First-principles data

Task: estimate the MACE-MPA-0 (machine-learned potential) result for the strontium bismuth oxide Sr4Bi2O in I4mm (remark: doubtful).
Answer: average volume per atom 32.0 Å³ per atom

Task: estimate the r2SCAN+rVV10 result for a (010)-oriented Ag2SiSe3 surface in P2_1/c (10.3 Å slab) (remark: doubtful: it includes the strain energy of another functional's geometry).
Answer: surface energy per unit area 0.38 J/m2

Task: estimate the DFT (PBEsol) result for a neutral Nb vacancy defect (Va(Nb)) (site 4 of 5) in intermetallic Nb14VPt in P4/mmm (32-atom cell, chemical potentials of the pure elements).
Answer: formation energy E_f 3.26 eV

Q: What does DFT (PBEsol) give for a Hf-on-Mo substitution (Hf(Mo)) in tantalum molybdenum nitride TaMoN in P4/nmm (1 out of 8)?
A: The N(E) within ~0.4 eV of EF is 0.341 states/eV per atom.

Task: estimate the r2SCAN meta-GGA result for the (010) surface plane of yttrium cobalt telluride Y3CoTe in P2_1/m (11.6 Å slab).
Answer: E_vac − EF 2.85 eV

Task: estimate the r2SCAN meta-GGA result for the (001) surface plane of vanadium phosphide VP4 in C2/m (19.5 Å slab).
Answer: E_vac − EF 5.39 eV

Q: What does DFT (PBEsol) give for intermetallic CoPtPdNi in I-4m2?
A: The N(E) within ~0.2 eV of EF is 1.246 states/eV per atom, the average Fermi velocity is 2.846 10⁵ m/s, the near-EF spin polarization is -62.64 %, the Hill shear modulus is 106.2 GPa, the VRH Young's modulus is 276.6 GPa and the elastic constant C11 is 331.1 GPa.

Q: What does rVV10 give for Fe substituting for Mo in alpha-MoO3 in Pnma (6.25% Fe) (remark: doubtful: the cells may differ in a second way, such as a distortion that only some of them made, so their differences needn't come from the stated change)?
A: The total magnetization of the cell is 4 μB and the max. atomic spin moment ms is 2.839 μB.